First-principles data

## CrCS (Pmn2₁, no. 31), (100)-oriented surface, thickness t = 5.8 Å
PBEsol results
remark: doubtful
surface energy per unit area: 0.8 J/m²

## SnSi₃O₈ (C2/m, no. 12), B at the Si position (B_Si) (site 1 of 2), substituted fraction x = 1/9
LDA results
theoretical largest gap near EF: 3.447 eV
theoretical gap between the highest occupied and lowest unoccupied levels: 0.000 eV